First-principles data

[LAK with a full core hole on r2SCAN geometries] amorphous In-Ga oxide (In:Ga = 2:1), O atom (of a hydroxyl; neighbours In at 2.13 Å (which has 6 O), In at 2.16 Å (6 O); H at 0.985 Å; 0.98 Å from the defect) at interstitial H (charge +1; as a hydroxyl; nearest metals In at 2.5 Å, In at 2.6 Å, In at 2.7 Å, In at 2.7 Å and Ga at 3.2 Å), 1 eV broadening, energy scale calibrated to ZnO's measured peak (remark: not checked against measurements; a learned potential made the glass): cross-section at the top of the only O K-edge NEXAFS peak = 1.09 Mb
[ωB97M-V/SMD//B3LYP-D4] hydrolytic cleavage of the indium–nitrogen bond of the InN model compound InF2(H2O)-NHIn(OH)2(H2O) by H2O in an aqueous medium, +3 explicit H2O, pure H2O, hydrolysis (remark: this method missed its lab check; the metal has fewer neighbors than in many solids, so may react far more easily than its film; the metal may hold too few waters; ωB97M-V's barriers on metals are below measured ones; forms with a further bridge, which can be much lower, were left out): gas-phase electronic energy term in the Gibbs free energy barrier ΔG‡ at 25 °C = 45.8 kJ mol⁻¹, continuum solvation contribution to ΔG‡ at 25 °C = 21.8 kJ mol⁻¹, zero-point energy contribution to the Gibbs free energy of activation at 25 °C = -1.4 kJ mol⁻¹, thermal enthalpy contribution to ΔG‡ at 25 °C = -3.3 kJ mol⁻¹, entropic contribution (−TΔS‡) to the Gibbs free energy of activation at 25 °C = 5.7 kJ mol⁻¹
[HSE06 on r2SCAN geometries] a-In-Ga-O (cation ratio In:Ga = 1:2), In atom (neighbours O at 2.08, 2.12, 2.12, 2.17 and 2.33 Å; nearest metal In at 3.18 Å; 2.23 Å from the defect) at an O vacancy with one H 3.7 Å away (charge 0; as H on metal; the missing O was bonded to 3 Ga; the metals nearest to the vacant site are Ga at 1.7 Å, In at 2.2 Å, In at 2.3 Å, In at 3.0 Å and Ga at 3.4 Å) (remark: not checked against measurements; a learned potential made the glass; this method's Ga and In couplings were 30 to 70% too small in two measured radicals; the isotropic part lacks core polarization; this form is never the stable one in HSE06): isotropic ¹¹⁵In HFCC = 391 MHz, smallest-magnitude principal value of the ¹¹⁵In hyperfine tensor = 369 MHz, principal ¹¹⁵In hyperfine coupling constant of intermediate magnitude = 371 MHz, strongest principal hyperfine coupling to the indium-115 nucleus = 435 MHz
[DD-PBE0 on HSE06 geometries] rock-salt magnesium oxide, Ti(Mg)–Sc(Mg) complex, charge +1, spin 1, about C2v symmetry, nucleus: O with 6 Mg at 2.08 to 2.11 Å, 4.7 Å from the atom with the most spin, mean of 2 alike: isotropic ¹⁷O hyperfine constant A_iso = -0.40 MHz, axial component of the ¹⁷O hyperfine tensor, (A∥ − A_iso)/2 = -0.14 MHz, e²qQ/h for ¹⁷O = 0.19 MHz, spin density integrated over the atom's Voronoi cell = 0.001 electrons
[DFT-r2SCAN] interstitial H at the coherent interface of C54 TiSi2(001) with O-terminated α-quartz SiO2(0001), one solute atom per 0.59 nm², matched at 1:1 surface cells, rotated by 0.1°, SiO2 strained by -2.9% and -3.4%, with a the shortest axis and c the longest (remark: not checked against measurements; an idealized interface, with no sites tried inside the SiO2; the fracture surfaces are metastable; the host has moments that may be an artifact; the conductor would break within itself first; the bare oxygen-rich face may have a lower form): E_seg,FS (interstitial site in bulk TiSi2, solute on the TiSi2 fracture surface, negative if favourable) = -1.60 eV
[r2SCAN+rVV10] NiCl2(10-14), ligand transfer Cl* + SiI(CH3)3 → I* + SiCl(CH3)3, which hands I to a top Ni atom (originally bonded to 5 Cl), surface area of 1.44 nm² per cell (remark: not checked against measurements): pre-reaction adsorption energy, negative for a bound state = -0.77 eV, reaction energy at infinite separation of both reactants and products = -0.30 eV, energy of reaction from the isolated reactants to the adsorbed products, without desorption = -0.17 eV
[DFT-r2SCAN] Σ3 (110) twist grain boundary in fcc Au: r_void,max (void center to nearest nucleus) = 2.22 Å
[r2SCAN+rVV10] α-cristobalite SiO2(101) surface with 4.9 single silanol groups per nm², Hf atom (in Cl2Hf; bonded to 2 Cl, and to 2 O of the surface) of the adsorbed product of the step O-HfCl3* + H → O-HfCl2* + HCl (earlier: HfCl4 binds at O-H and loses Cl as HCl), adsorption density 0.61 nm⁻² (remark: the product may have lower forms): distance from Hf to its nearest bonded Cl neighbour = 2.32 Å, largest bonded Hf–Cl distance = 2.41 Å, minimum Hf–O bond distance to the substrate = 1.94 Å, d_max(Hf–O_surf) = 2.30 Å, vertical offset Δz from the highest non-H atom of the pre-adsorption surface = 1.1 Å
[transition-state theory on RPBE with PBEsol's prefactor] lone Al adatom on stepped Rh(111) at the B step (triangular microfacet) (remark: the same calculation in r2SCAN+rVV10 missed its lab check on barriers; the prefactor is assumed, and may be tenfold off): single-path rate of adatom descent at the step via atomic exchange at 25 °C = 1.4e+07 s⁻¹, single-path rate of adatom descent at the step via atomic exchange at 100 °C = 1.7e+08 s⁻¹, single-path rate of adatom descent at the step via atomic exchange at 250 °C = 3e+09 s⁻¹, single-path rate of adatom descent at the step via atomic exchange at 400 °C = 1.5e+10 s⁻¹
[r2SCAN+rVV10] antipolar orthorhombic (Pbca) Hf0.5Zr0.5O2 with Y on 12.5% of the cation sites and compensating vacancies on 3.12% of the O sites, clamped to the polar phase's (001) plane at +2% biaxial strain, in its own lowest orientation, one quasi-random Hf14Zr14Y4O62 cell (remark: not checked against measurements): short lattice constant of the pseudocubic cell = 4.998 Å, intermediate pseudocubic lattice parameter = 5.181 Å, maximum pseudocubic lattice parameter = 5.360 Å
[DFT-HSE06] IGZO (P2/m, monoclinic), vanadium atom occupying a Ga lattice site, Ga and Zn ordered in rows, charge 0, spin 1, about Cs symmetry, nucleus: O with 1 Ga at 1.88 Å, 1 V at 1.93 Å and 1 Zn at 2.00 Å, 1.93 Å from the atom with the most spin, mean of 2 alike: isotropic ¹⁷O hyperfine constant A_iso = 3.12 MHz, axial component of the ¹⁷O hyperfine tensor, (A∥ − A_iso)/2 = -2.28 MHz, e²qQ/h for ¹⁷O = 4.60 MHz, quadrupole asymmetry parameter = 0.58, spin density integrated over the atom's Voronoi cell = 0.025 electrons, net s-electron spin within the atom's projector augmented-wave sphere = -0.001 electrons
[r2SCAN+rVV10] a shorted capacitor of polar (Pca21) Hf0.5Zr0.5O2 (001) between Ti-ended TiN(111) electrodes, 8 cation planes thick, ordered alloy, rock-salt TiN strained to fit the film, single domain, polarization counted from cubic fluorite, with Ga in place of all the outermost cations and 1/2 O removed for each outermost cation at its top interface, polarized toward the top interface, planes counted from the interface that the polarization points away from (remark: not checked against measurements; an interface reacted): mean cation Bader charge q_Bader in cation plane 7 = 2.67 e, mean cation Bader charge q_Bader in cation plane 8 = 0.71 e
[optB88-vdW//rev-vdW-DF2] surface reaction CCHCHCC_ads → CHCHCC_ads + C_ads at the Al/Ru-terminated (110) surface of RuAl (remark: the same calculation in rev-vdW-DF2 missed its lab check): reaction barrier measured from the adsorbed reactant = 1.45 eV
[DFT-r2SCAN] an O vacancy with added 2 H near the interface of Al2O3 on As-terminated GaAs(001), 1.8 Å into the amorphous Al2O3 from interface 1, the upper As-terminated (001) face of GaAs against Al2O3 (remark: one site in one model; one charge is only metastable; the passivant doesn't stay bonded at the defect; its depth differs with its charge; the same calculation in HSE06 missed its lab check): defect transition level (+2/0) above E_V of GaAs = -1.57 eV, defect transition level (+1/0) above E_V of GaAs = -3.49 eV
[r2SCAN+rVV10] polar orthorhombic (Pca21) HfO2 with Y on 6.25% of the cation sites and P on 6.25% of the cation sites, stress-free, one quasi-random Hf28Y2P2O64 cell: average clamped static dielectric constant = 25.8, static dielectric tensor component ε_11 at fixed strain, with 1 along the long axis a = 19.7, static relative permittivity ε_r along the b axis at constant strain = 26.0, static relative permittivity ε_r along the polar c-axis at constant strain = 31.7
[r2SCAN ΔSCF on r2SCAN+rVV10 geometries] pristine (001) facet of m-HfO2, Si atom (in Cl4Si2; bonded to 2 Cl and Si, and to O of the surface; one of 2 alike) of reacted Si2Cl6 (split into Cl4Si2 (on O) and 2 × Cl (on Hf)), adsorption density 0.95 nm⁻² (remark: its lab check passed, but had no case like this; the surface is metastable, as it has a lower form; other products may be lower): Si 2p3/2 BE (vs. E_vac of the adsorbate-free surface, one-point calibration to experiment) = 107.12 eV